the Be/N-terminated diamond(100) metal-semiconductor junction was studied in DFT (r2SCAN), where its interface energy per unit area equals 0.90 J/m^2. Within r2SCAN+rVV10 with HSE06 band edges, Mo(110) [Im-3m]/InGaZnO4(11-20) [R3m] (remark: this method failed a lab check: a barrier's change between two metals on one substrate) is found to have an Ec − EF at the interface of -0.12 eV and an EF − Ev at the interface of 3.11 eV. Within r2SCAN with HSE06 band edges, the Ni5Ga3/AlGaN2(000-1) metal-semiconductor junction (remark: this method failed its lab check) is found to have an Ec − EF at the interface of 2.07 eV and an EF − Ev at the interface of 2.12 eV. Within r2SCAN+rVV10 with HSE06 band edges, Ca3PN(100) [Pm-3m] deposited on BaSnO3(100) [Pm-3m] is found to have a valence band step from BaSnO3 to Ca3PN of 3.22 eV and a conduction band step from BaSnO3 to Ca3PN of 2.25 eV. Within r2SCAN+rVV10, a film of Cu(001) on ζ-Fe2N-structured W2C(101) is found to have a reversible work per unit area to separate the interface into two free surfaces of 3.44 J/m^2, a metal–substrate work of adhesion Wa (not exceeding 2σ_metal) of 3.44 J/m^2, a wetting angle of 45 degrees and an equilibrium interface separation deq of 1.53 Å. Within DFT (r2SCAN), the Cr/In2AsP(110) metal-semiconductor junction is found to have an interface energy per unit area of 1.25 J/m^2. Within r2SCAN+rVV10, a film of Ca(111) on ζ-Fe2N-structured V2C(111) is found to have a reversible work per unit area to separate the interface into two free surfaces of 2.13 J/m^2, a metal–substrate work of adhesion Wa (not exceeding 2σ_metal) of 1.12 J/m^2, a wetting angle of 0 degrees and an equilibrium interface separation deq of 1.66 Å. Within r2SCAN+rVV10, SrMg2As2(0001) [P-3m1] with an YPt2(100) [Fd-3m] overlayer (remark: this method failed a lab check: work of separation) is found to have a work per unit area to separate the interface into two free surfaces of 2.02 J/m^2. Within DFT (r2SCAN), the ZrOs/AlGaN2(000-1) metal-semiconductor junction is found to have an interface energy per unit area of 1.34 J/m^2. the ZrMo2/GaN(10-10) metal-semiconductor junction was studied in r2SCAN with HSE06 band edges (remark: this method failed its lab check), where its Ec − EF at the interface equals 0.82 eV and its EF − Ev at the interface equals 2.34 eV. Within r2SCAN+rVV10, Hf(0001) [P63/mmc] with a Ti2AlC(0001) [P63/mmc] overlayer is found to have a work per unit area to separate the interface into two free surfaces of 4.14 J/m^2, a shortest interfacial contact distance of 2.81 Å and a contact potential difference Φ(Ti2AlC) − Φ(Hf) of 0.19 eV. the Gd/6H-SiC(000-1) metal-semiconductor junction was studied in r2SCAN with HSE06 band edges (remark: this method failed its lab check; 4f levels left out), where its Ec − EF at the interface equals 1.99 eV and its EF − Ev at the interface equals 0.92 eV.